{"compound": "TiTaMo2", "space_group": "P4mm", "method": "HISS", "density of states within about 0.2 eV of the Fermi level [states/eV per atom]": 0.802, "mean Fermi velocity [10⁵ m/s]": 5.058}
{"compound": "(100) Mg2LaSnGe surface", "space_group": "I4mm", "system": "13.2 Å thick layer", "method": "DFT-LDA", "density of states within about 0.2 eV of the Fermi level [states/eV per atom]": 0.622}
{"compound": "Ca5Mg", "space_group": "P4/mmm", "method": "r2SCAN meta-GGA", "density of states within about 0.2 eV of the Fermi level [states/eV per atom]": 1.052}
{"compound": "(10-10) Y2ZrRh3 surface", "space_group": "P-3m1", "system": "8.2 Å thick layer", "method": "r2SCAN+SOC", "density of states within about 0.2 eV of the Fermi level [states/eV per atom]": 0.500}
{"compound": "(110) Sc5Bi4Te surface", "space_group": "I4/m", "system": "13.2 Å thick layer", "method": "N12", "density of states within about 0.2 eV of the Fermi level [states/eV per atom]": 0.326}
{"compound": "CoCuSn2", "space_group": "P-6m2", "method": "r2SCAN meta-GGA", "density of states within about 0.2 eV of the Fermi level [states/eV per atom]": 0.682, "shear modulus (Hill average) [GPa]": 48.42, "Young's modulus (Hill average) [GPa]": 127.0, "elastic constant C11 [GPa]": 159.7, "elastic constant C12 [GPa]": 92.93, "elastic constant C13 [GPa]": 81.57}
{"compound": "(101) Zr4ZnSb surface", "space_group": "P4/mcc", "system": "8.6 Å thick layer", "method": "SG4", "density of states within about 0.2 eV of the Fermi level [states/eV per atom]": 1.111}
{"compound": "tetragonal GeP", "space_group": "I4mm", "system": "(110) surface, 7.5 Å film", "method": "DFT-LDA", "density of states within about 0.2 eV of the Fermi level [states/eV per atom]": 0.416}